We ran GGA-PBEsol on SiGe3O8 (space group P3) and found that its largest normal-mode wavenumber at the simulation cell's Brillouin-zone center is 1114 cm^-1.
We ran r²SCAN on CsNaSe (space group F-43m) and found that its largest normal-mode wavenumber at the simulation cell's Brillouin-zone center is 119.3 cm^-1.
When ordered Si0.5Ge0.5O2 (space group P63, hexagonal) is calculated with rigid-ion Morse (force field) (remark: doubtful), the largest normal-mode wavenumber at the simulation cell's Brillouin-zone center is 1112 cm^-1.
We ran GGA-PBEsol on Li4SO (space group P4/mmm, tetragonal) and found that its largest normal-mode wavenumber at the simulation cell's Brillouin-zone center is 652.0 cm^-1.
We ran SevenNet-0 (machine-learned potential) on HfMo2TiO8 (space group P2/m, monoclinic) and found that its largest normal-mode wavenumber at the simulation cell's Brillouin-zone center is 733.6 cm^-1.
We ran GGA-PBEsol on Pt4AlGa7 (space group P-43m) and found that its largest normal-mode wavenumber at the simulation cell's Brillouin-zone center is 274.2 cm^-1 and its mixing enthalpy with respect to Fm-3m PtGa2 and Fm-3m PtAl2 is -3.363 meV atom⁻¹.
When Ba2CaZr3O9 (space group Amm2, orthorhombic) is calculated with SevenNet-l3i5 (machine-learned potential), the largest normal-mode wavenumber at the simulation cell's Brillouin-zone center is 760.4 cm^-1.
We ran Tersoff (force field) on diamond-cubic germanium and found that its largest normal-mode wavenumber at the simulation cell's Brillouin-zone center is 329.9 cm^-1.
We ran r²SCAN on a 2D sheet of silicon(IV) selenide and found that its largest normal-mode wavenumber at the simulation cell's Brillouin-zone center is 497.7 cm^-1.
We ran GGA-PBEsol on SnGeCSiO8 (space group Imm2) and found that its largest normal-mode wavenumber at the simulation cell's Brillouin-zone center is 2450 cm^-1 and its reciprocal of the direction-averaged inverse hole effective mass is 2.828 m0.
We ran r²SCAN on AlIn3P2AsSb (space group Pm, monoclinic) and found that its largest normal-mode wavenumber at the simulation cell's Brillouin-zone center is 368.7 cm^-1 and its mixing enthalpy with respect to Pm In4P2AsSb and Pm Al4P2AsSb is 20.28 meV atom⁻¹.
We ran GGA-PBE on CuAu-ordered GaAs0.5P0.5 and found that its largest normal-mode wavenumber at the simulation cell's Brillouin-zone center is 331.5 cm^-1 and its mixing enthalpy with respect to F-43m GaAs and F-43m GaP is 9.506 meV atom⁻¹.